Simulation summary

r2SCAN+rVV10 gives Rb5LiO2S (P4/mmm) a density of 3.10 g/cm³, an energy above competing phases of 39 meV/atom and a cohesive energy of 2.88 eV/atom.
r2SCAN gives LaCu5Al3 (Cmcm) a density of 6.06 g/cm³, a cohesive energy of 4.05 eV/atom and a states at Fermi level of 0.38 per eV per atom.
r2SCAN+U predicts that Li₂SnO₃ (lithium stannate) (C2/m) has a density of 5.03 g/cm³. When Li2SnO3 (β, C2/c) is measured, the density is 4.98 g/cm³ (single crystal, X-ray density, X-ray diffraction).
r2SCAN gives Na3CoH6 (Fm-3m) a density of 2.28 g/cm³, an energy above competing phases of 20 meV/atom and a cohesive energy of 2.49 eV/atom.
PBEsol predicts that Mg₂CrH₈ (I4̄2m) has a density of 2.22 g/cm³.
r2SCAN gives Zr₆CoAl₂ (P6̄2m) a density of 6.04 g/cm³, an energy above competing phases of 9 meV/atom, a cohesive energy of 5.45 eV/atom and a states at Fermi level of 0.99 per eV per atom. In experiments on it, the density is 6.08 g/cm³ (β1-K2UF6 type, X-ray density, X-ray powder diffraction).
r2SCAN gives LiRhAs (Pnma) a density of 6.63 g/cm³, a cohesive energy of 4.01 eV/atom and a states at Fermi level of 0.44 per eV per atom.
PBE gives EuPt₂In (Cmc2₁) a density of 12.72 g/cm³, an energy above competing phases of 86 meV/atom, a cohesive energy of 4.57 eV/atom and a states at Fermi level of 0.74 per eV per atom.
vdW-DF3-opt2 gives InSe (indium monoselenide) (I4̄) a density of 5.76 g/cm³ and an energy above competing phases of 76 meV/atom. Experiment gives InSe (phase not stated) a density of 5.55 g/cm³.
r2SCAN gives B1 barium oxide a density of 5.98 g/cm³, an energy above competing phases of -511 meV/atom and a cohesive energy of 5.20 eV/atom. Experimentally, it has a density of 5.992 g/cm³ (cubic, single crystal, 298 K) and a cohesive energy of 5.09 eV per atom.
r2SCAN+rVV10 predicts that AuCl (gold(I) chloride) (I4₁/amd) has a density of 7.95 g/cm³, an energy above competing phases of 10 meV/atom and a cohesive energy of 2.87 eV/atom. When it is measured, the density is 7.6 g/cm³ and the cohesive energy is 526 kJ/mol (heats of formation).
LDA gives La₂GaGe₂ (Cmcm) a density of 6.99 g/cm³ and a states at Fermi level of 0.70 per eV per atom.